Ba1 O8 Sr1 W2 (I4̄, No. 82); PET-OMat-S (machine-learned potential); VRH shear modulus G 25.05 GPa; polycrystalline Young's modulus (Hill) 65.61 GPa; C11 95.70 GPa; C12 50.74 GPa; C13 37.18 GPa; C33 80.30 GPa
cubic PbTiO3 (Pm-3m); DFT-LDA; VRH shear modulus G 105.6 GPa; polycrystalline Young's modulus (Hill) 270.6 GPa; C11 347.8 GPa; C12 135.3 GPa; C44 105.2 GPa; vs observed: C11 234 GPa (cubic paraelectric, 783 K), C44 62 GPa (cubic paraelectric, 783 K); PbTiO3 (P4mm): Young's modulus 81 GPa (298 K)
Cd2 S3 Zn1 (P3m1, No. 156); DFT (PBE); VRH shear modulus G 20.71 GPa; polycrystalline Young's modulus (Hill) 55.49 GPa; C11 88.35 GPa; C12 41.84 GPa; C13 38.95 GPa
Hg1 Te2 Zn1 (P4/mmm, No. 123); MACE-MPA-0 (machine-learned potential); VRH shear modulus G 16.35 GPa; polycrystalline Young's modulus (Hill) 43.86 GPa; C11 67.20 GPa; C12 37.42 GPa; C13 33.34 GPa; C33 71.12 GPa
TiSiO4 (F-43m), on the lattice of ZrSiO4; DFT (PBE); VRH shear modulus G 32.45 GPa; polycrystalline Young's modulus (Hill) 83.01 GPa; C11 94.63 GPa; C12 46.61 GPa; C44 39.70 GPa
CdMgHg2STe3 (Aem2); PET-OMat-S (machine-learned potential); VRH shear modulus G 13.29 GPa; polycrystalline Young's modulus (Hill) 35.54 GPa; maximum zone-centre phonon frequency ω_max of the modelled cell 319.7 cm⁻¹; energy difference ΔE with respect to the Pm ordered configuration -0.129 meV atom⁻¹; Poisson's ratio from the Hill-averaged bulk and shear moduli 0.337; polycrystalline longitudinal sound velocity 3.017 km/s
tin (Fd3̄m, No. 227), P = 8 GPa; DFT (PBEsol); VRH shear modulus G 23.55 GPa; polycrystalline Young's modulus (Hill) 64.22 GPa; C11 99.15 GPa; C12 68.21 GPa; C44 31.20 GPa; vs observed: Sn (I41/amd) at ambient pressure: shear modulus 18.4 GPa (cast), Young's modulus 49.9 GPa (cast); Sn (diamond, Fd-3m) at ambient pressure: C12 29 GPa; Sn (gray tin, Fd-3m) at ambient pressure: C11 69 GPa (300 K), C44 36.2 GPa
Cl6 Cs2 Ti1 W1 (P3̄m1, No. 164); PET-MAD-S 1.6 (machine-learned potential); VRH shear modulus G 14.09 GPa; polycrystalline Young's modulus (Hill) 35.15 GPa; C11 28.94 GPa; C12 11.54 GPa; C13 19.63 GPa; C33 75.24 GPa
Co1 Fe1 Ni1 Pt1 (P4/mmm, No. 123); MACE-MPA-0 (machine-learned potential); VRH shear modulus G 102.4 GPa; polycrystalline Young's modulus (Hill) 264.5 GPa; C11 293.4 GPa; C12 164.6 GPa; C13 165.9 GPa; C33 325.8 GPa
Si7 Sn1 (Amm2, No. 38); GFN1-xTB (tight binding); VRH shear modulus G 39.51 GPa; polycrystalline Young's modulus (Hill) 101.8 GPa; Poisson's ratio from the Hill-averaged bulk and shear moduli 0.288; empirically predicted hardness H_V 5.966 GPa; polycrystalline longitudinal sound velocity 6.825 km/s; aggregate shear-wave velocity V_S 3.724 km/s
Sc8AlInN10 (R-3m); PET-OMAD-S (machine-learned potential); VRH shear modulus G 137.5 GPa; polycrystalline Young's modulus (Hill) 333.4 GPa; C11 392.7 GPa; C12 98.77 GPa; C13 88.16 GPa; C33 402.3 GPa
C1 Hf1 Si1 Ta1 (R3m, No. 160); PET-MAD-S 1.6 (machine-learned potential); VRH shear modulus G 77.52 GPa; polycrystalline Young's modulus (Hill) 203.2 GPa; C11 274.1 GPa; C12 97.72 GPa; C13 153.1 GPa; C33 262.9 GPa